C8H24La2O20P4 [P-1, no. 2] by r2SCAN+rVV10 → average Bader volume per La atom 18.3 Å3, average Bader volume per H atom 2.9 Å3, average Bader volume per C atom 11.1 Å3, average Bader volume per P atom 3.4 Å3, average Bader volume per O atom 17.3 Å3
VBaTlO4 [Pnma, no. 62] by r2SCAN meta-GGA → zz component of the V electric-field-gradient tensor in its principal axis system -1.78 ×10²¹ V/m², V-site field-gradient asymmetry parameter 0.55, size of the V NMR quadrupolar coupling CQ 2.23 MHz, highest zero-field quadrupole resonance frequency of the V nuclei 0.463 MHz